Simulation summary

CuAlGeS4 [I-4], (110) surface plane, terminated by a half layer of GeS2, with CuAlS2 beneath, from the bulk band edges; HSE06; electron affinity: 3.7 eV
C2H4CuN8O2 [P-1], (100) surface plane, H-terminated, with 2 N beneath, from the bulk band edges; r2SCAN+rVV10; electron affinity: 5.5 eV
Sr2BN2F [Pnma], (001) surface plane, Sr-terminated, with N beneath, from the bulk band edges; r2SCAN; electron affinity: 1.4 eV
KPrF4 [Pnma], (100) surface plane, terminated by a half layer of F, with 2 F and F beneath, from the bulk band edges; HSE06 (remark: 4f levels left out); electron affinity: 0.1 eV
Ag2BeSiTe4 [I-4], (110) surface plane, terminated by a half layer of AgBe, with Te beneath, from the bulk band edges; HSE06; electron affinity: 4.0 eV
RbZn4(BO3)3 [P2/c], (001) surface plane, terminated by a half layer of RbBO, with O beneath, from the bulk band edges; HSE06; electron affinity: 1.6 eV
pyrite-type MgO2, (210) surface plane, O-terminated, with Mg beneath, from the bulk band edges; HSE06; electron affinity: 0.8 eV
BaFe2Se3 [Pmc21], (010) surface plane, Se-terminated, with Se and 2 Fe beneath, from the bulk band edges; r2SCAN+rVV10; electron affinity: 4.9 eV
Sr2CaWO6 [P21/c], (001) surface, ending in O over 2 Sr, from the bulk band edges; HSE06; electron affinity: 0.9 eV
Na4UO5 [I4/m], (110) surface plane, Na-terminated, with O beneath, from the bulk band edges; r2SCAN; electron affinity: 2.1 eV
Cd3ZnTe4 [P-43m], (110) surface plane, Te-terminated, with 2 Cd beneath, from the bulk band edges; r2SCAN+rVV10; electron affinity: 4.2 eV
FeGa2S4 [P-3m1], (0001) surface plane, S-terminated, with Ga beneath, from the bulk band edges; HSE06; electron affinity: 3.5 eV
Cu2HgSiTe3Se [Cm], (110) surface plane, terminated by a half layer of Hg, with Te, Cu and Se beneath, from the bulk band edges; r2SCAN+rVV10; electron affinity: 4.3 eV
SbAs3Se6 [P21/m], (001) surface plane, Se-terminated, with AsSe beneath, from the bulk band edges; HSE06; electron affinity: 4.2 eV
Y3CuO6 [P-1], (1-10) surface plane, O-terminated, with O and O beneath, from the bulk band edges; HSE06; electron affinity: 4.7 eV
α-HgI2 [P42/nmc], (113) surface plane, I-terminated, with Hg beneath, from the bulk band edges; HSE06; electron affinity: 4.7 eV